DFT results

baddeleyite (zirconia), complex of C at the O position and Nb at the Zr position (C$_\text{O}$–Nb$_\text{Zr}$), charge -2, spin 1/2, on the O site with 4 Zr at a mean 2.21 Å, about C1 symmetry, nucleus: Zr with 7 O at 2.06 to 2.27 Å, 3.46 Å from the atom with the most spin
functional: r²SCAN on HSE06 geometries
remark: hardly checked against measurements for such a metal; the isotropic part lacks core polarization; in a test radical the isotropic part was over 25% off the all-electron value
axial hyperfine parameter b of ⁹¹Zr (defined by A∥ = a + 2b): 0.23 MHz